Computed values

Q: What does r2SCAN+rVV10 give for AsH3/hydroxylated m-ZrO2(-111), bridging OH density 4.5 nm⁻² (undissociated, 0.75 molecules/nm²)?
A: The surface preparation energy (distortion to the adsorption geometry) is 0.05 eV, the adsorbate deformation energy is 0.02 eV, the interaction energy between the deformed adsorbate and the deformed surface is -0.60 eV, the nonlocal correlation contribution to the adsorption energy (dispersion) is -0.21 eV, the ZPE change on adsorption is 0.05 eV and the highest harmonic ν̃ of the adsorbate is 2248 cm^-1.

Q: What does PBEsol + Boltzmann transport with a constant mean free path give for cubic Laves phase ZrW2 (after r2SCAN structural relaxation) (remark: not checked against measurements)?
A: The transverse Lorentz-force magnetoresistance Δρ/ρ (mean over three axes, B × MFP = 100 T nm) is 0.71 %, the transverse Lorentz-force magnetoresistance Δρ/ρ (mean over three axes, B × MFP = 1000 T nm) is 26 %, the longitudinal orbital MR (three-axis average, field × mean free path = 100 T nm) is 0.13 % and the longitudinal orbital MR (three-axis average, field × mean free path = 1000 T nm) is 5.1 %.

Task: estimate the r2SCAN+rVV10//rev-vdW-DF2 result for the dissociation step *CH2C(O)O → *CH2 + *CO2 on the (111) facet of Mo (remark: not checked against measurements).
Answer: reaction energy at infinite separation of the adsorbed species 0.33 eV

Task: estimate the DFT-r2SCAN result for the C_i defect in 4H-SiC (lowest-energy structure taken separately for each charge) (remark: the spin is unsure; not checked against measurements).
Answer: lowest eigenvalue of the elastic dipole tensor in charge state 0 (positive for lattice expansion) 11.1 eV, middle principal value of the elastic dipole tensor P_ij at q = 0 (positive = expands the crystal) 13.4 eV and elastic dipole tensor, max. principal value (q = 0, > 0 for expansion) 32.3 eV